Relaxed structures from a DFT study of Re on Mg's site in Mg3CdTe4 (P-43m)

They can include metastable forms and reference structures, such as a clean host or a free molecule. Learned potentials proposed many of the starting structures, and made any amorphous part.

A periodic cell (Cd6Mg17ReTe24, charge +1, net moment 4 μB), relaxed in DD-RSH-CAM:
48
Lattice="6.4584 -6.4584 6.4584 6.4584 -6.4584 -6.4584 6.4584 12.9167 0" pbc="T T T"
Cd 12.872 6.472 -6.401
Te 11.347 -1.632 -4.803
Te 8.107 1.695 -4.8
Te 11.292 4.787 -4.801
Te 8.103 -4.842 -4.636
Mg 9.806 0.103 -3.314
Mg 9.592 6.382 -3.318
Mg 9.808 -6.558 -3.182
Re 6.463 -3.217 -3.233
Mg 12.99 3.226 -3.238
Te 8.108 -1.6 -1.83
Te 11.278 8.082 -1.826
Te 14.588 -1.619 -1.664
Te 11.298 -11.238 -1.595
Te 8.172 -8.126 -1.603
Te 11.34 -4.863 -1.628
Te 4.764 1.694 -1.608
Te 11.329 1.676 -1.639
Te 8.074 4.807 -1.646
Cd 6.478 -6.464 -0.075
Mg 3.236 -3.193 -0.091
Mg 9.691 -3.244 -0.095
Cd 6.454 0.027 -0.074
Mg 16.159 -3.219 -0.027
Cd 12.927 -0.012 -0.023
Mg 9.696 3.239 -0.019
Cd 6.476 6.486 -0.023
Mg 9.715 -9.709 0.098
Cd 12.983 -6.452 0.059
Mg 3.221 3.274 0.097
Te 8.066 -4.775 1.558
Te 4.864 -1.663 1.558
Te 11.234 -1.643 1.573
Te 8.13 1.593 1.594
Te 11.263 4.888 1.59
Te 8.151 8.123 1.579
Te 14.502 1.657 1.655
Te 11.288 -8.047 1.824
Mg 6.465 -3.219 3.225
Mg 12.861 -3.199 3.215
Mg 9.69 -0.03 3.233
Mg 6.524 3.196 3.221
Mg 12.865 3.284 3.217
Mg 9.705 6.511 3.231
Mg 9.58 -6.333 3.279
Te 8.049 -8.035 4.827
Te 11.272 1.639 4.799
Te 8.094 -1.661 4.86

A periodic cell (Cd6Mg17ReTe24, net moment 1 μB), relaxed in DD-RSH-CAM:
48
Lattice="6.4584 -6.4584 6.4584 6.4584 -6.4584 -6.4584 6.4584 12.9167 0" pbc="T T T"
Cd 6.475 -6.4 -6.394
Te 11.331 -1.624 -4.82
Te 8.107 1.648 -4.811
Te 11.288 4.84 -4.801
Te 8.162 -4.803 -4.729
Re 6.481 -3.25 -3.371
Mg 9.672 -0.037 -3.251
Mg 9.756 -6.492 -3.185
Mg 12.932 3.223 -3.232
Mg 9.714 6.522 -3.243
Te 4.907 -4.655 -1.766
Te 7.999 -1.776 -1.794
Te 14.573 -1.635 -1.65
Te 11.264 1.618 -1.662
Te 8.123 4.855 -1.666
Te 11.285 -11.248 -1.604
Te 8.106 -8.095 -1.626
Te 11.331 -4.84 -1.61
Te 4.837 1.663 -1.632
Cd 6.437 -6.381 -0.09
Mg 9.661 -3.25 -0.054
Cd 6.493 -0.059 -0.093
Mg 9.688 -9.667 0.045
Mg 3.252 -3.179 -0.039
Mg 16.159 -3.216 0.009
Cd 12.909 -0.01 -0.018
Mg 9.694 3.24 -0.021
Mg 3.265 3.251 0.024
Cd 6.487 6.485 -0.019
Cd 12.915 -6.502 0.073
Te 8.081 -4.807 1.62
Te 4.853 -1.631 1.622
Te 11.245 -1.646 1.602
Te 8.102 1.607 1.582
Te 14.524 1.65 1.635
Te 11.284 4.874 1.585
Te 8.136 8.127 1.614
Te 11.27 -8.1 1.774
Mg 6.468 -3.219 3.235
Mg 12.916 -3.201 3.212
Mg 9.683 0.004 3.225
Mg 6.493 3.2 3.215
Mg 12.898 3.279 3.211
Mg 9.709 6.483 3.23
Mg 9.644 -6.399 3.272
Te 8.06 -8.053 4.839
Te 8.104 -1.638 4.848
Te 11.28 1.655 4.808

A periodic cell (Cd6Mg17ReTe24, net moment 5 μB), relaxed in DD-RSH-CAM:
48
Lattice="6.4584 -6.4584 6.4584 6.4584 -6.4584 -6.4584 6.4584 12.9167 0" pbc="T T T"
Te 8.124 -4.824 -4.834
Te 11.306 -1.624 -4.827
Te 8.109 1.647 -4.825
Te 11.284 4.836 -4.824
Re 6.468 -3.227 -3.277
Mg 9.713 -6.457 -3.224
Mg 9.703 0.005 -3.243
Mg 12.924 3.242 -3.237
Mg 9.688 6.479 -3.243
Te 4.826 -4.797 -1.654
Te 8.106 -1.641 -1.66
Te 11.285 -11.259 -1.634
Te 8.102 -8.082 -1.645
Te 11.299 -4.809 -1.646
Te 14.569 -1.626 -1.646
Te 4.835 1.647 -1.646
Te 11.287 1.649 -1.646
Te 8.104 4.832 -1.649
Mg 9.681 -9.679 0.002
Cd 6.459 -6.44 -0.017
Cd 12.935 -6.448 -0.004
Mg 3.239 -3.201 -0.011
Mg 9.692 -3.232 -0.013
Mg 16.156 -3.217 -0.005
Cd 6.476 0 -0.021
Cd 12.918 0 -0.014
Mg 3.257 3.246 -0.002
Mg 9.694 3.241 -0.01
Cd 6.477 6.478 -0.012
Te 11.275 -8.072 1.63
Te 8.096 -4.809 1.629
Te 4.839 -1.628 1.63
Te 11.28 -1.634 1.627
Te 8.111 1.64 1.625
Te 14.544 1.648 1.63
Te 11.277 4.842 1.627
Te 8.11 8.118 1.628
Mg 9.683 -6.437 3.233
Mg 6.468 -3.219 3.229
Mg 12.925 -3.218 3.216
Mg 9.694 0.004 3.225
Mg 6.481 3.235 3.218
Mg 12.908 3.246 3.216
Mg 9.697 6.481 3.226
Te 8.094 -8.087 4.808
Te 8.11 -1.634 4.822
Te 11.284 1.648 4.814
Cd 6.46 -6.45 6.452

A periodic cell (Cd6Mg17ReTe24, charge +2, net moment 3 μB), relaxed in DD-RSH-CAM:
48
Lattice="6.4584 -6.4584 6.4584 6.4584 -6.4584 -6.4584 6.4584 12.9167 0" pbc="T T T"
Te 8.101 1.637 -4.772
Te 11.28 4.816 -4.766
Te 8.135 -4.762 -4.66
Re 6.464 -3.246 -3.32
Mg 9.763 -0.009 -3.318
Mg 9.619 6.464 -3.311
Mg 12.925 3.178 -3.225
Mg 9.802 -6.539 -3.144
Te 4.877 -4.634 -1.777
Te 8.027 -1.82 -1.792
Te 11.271 -11.245 -1.62
Te 8.112 -8.111 -1.64
Te 11.365 -4.891 -1.599
Te 14.586 -1.654 -1.636
Te 11.269 1.593 -1.646
Te 4.818 1.651 -1.645
Te 8.11 4.852 -1.65
Cd 6.502 -6.463 -0.034
Cd 13.027 -6.489 0.048
Mg 9.764 -3.325 0.001
Mg 16.152 -3.234 0.021
Mg 3.145 -3.136 0.009
Cd 6.416 -0.001 -0.034
Cd 12.927 -0.031 -0.025
Cd 19.269 0.017 0.044
Mg 9.689 3.224 -0.042
Mg 16.084 3.166 0.013
Mg 3.307 3.292 0.002
Cd 6.461 6.476 -0.023
Te 8.081 -4.81 1.605
Te 4.839 -1.656 1.608
Te 11.255 -1.647 1.6
Te 8.122 1.571 1.566
Te 11.254 4.882 1.566
Te 8.12 8.099 1.611
Te 14.48 1.668 1.655
Te 4.904 4.782 1.657
Te 11.259 -8.161 1.823
Mg 6.461 -3.233 3.233
Mg 12.911 -3.183 3.221
Mg 9.694 -0.015 3.228
Mg 6.546 3.168 3.229
Mg 12.83 3.278 3.223
Mg 9.685 6.468 3.231
Mg 9.577 -6.381 3.32
Te 8.108 -1.676 4.837
Te 11.256 1.639 4.823
Te 14.469 4.88 4.851

A periodic cell (Cd6Mg17ReTe24, charge +2, net moment 3 μB), relaxed in HSE06:
48
Lattice="6.4584 -6.4584 6.4584 6.4584 -6.4584 -6.4584 6.4584 12.9167 0" pbc="T T T"
Te 8.095 1.634 -4.776
Te 11.283 4.821 -4.772
Te 8.132 -4.767 -4.667
Re 6.466 -3.245 -3.32
Mg 9.763 -0.01 -3.32
Mg 9.619 6.463 -3.31
Mg 12.924 3.177 -3.226
Mg 9.802 -6.539 -3.143
Te 4.882 -4.636 -1.774
Te 8.024 -1.814 -1.787
Te 11.276 -11.247 -1.617
Te 8.107 -8.109 -1.636
Te 11.37 -4.893 -1.593
Te 14.581 -1.651 -1.63
Te 4.823 1.648 -1.639
Te 11.271 1.586 -1.642
Te 8.105 4.855 -1.644
Cd 6.502 -6.463 -0.035
Cd 13.027 -6.489 0.049
Mg 9.764 -3.324 0
Mg 16.152 -3.235 0.021
Mg 3.145 -3.136 0.009
Cd 6.416 -0.001 -0.032
Cd 12.927 -0.031 -0.024
Cd 19.269 0.017 0.043
Mg 9.689 3.223 -0.042
Mg 16.084 3.166 0.012
Mg 3.307 3.293 0.002
Cd 6.461 6.476 -0.022
Te 8.078 -4.815 1.599
Te 4.842 -1.651 1.605
Te 11.261 -1.644 1.595
Te 8.115 1.568 1.561
Te 11.257 4.886 1.56
Te 8.117 8.095 1.608
Te 14.477 1.664 1.652
Te 4.91 4.785 1.653
Te 11.262 -8.157 1.82
Mg 6.463 -3.232 3.232
Mg 12.912 -3.183 3.221
Mg 9.694 -0.016 3.226
Mg 6.546 3.168 3.229
Mg 12.829 3.277 3.223
Mg 9.685 6.467 3.233
Mg 9.577 -6.38 3.321
Te 8.105 -1.669 4.841
Te 11.258 1.633 4.827
Te 14.463 4.882 4.855
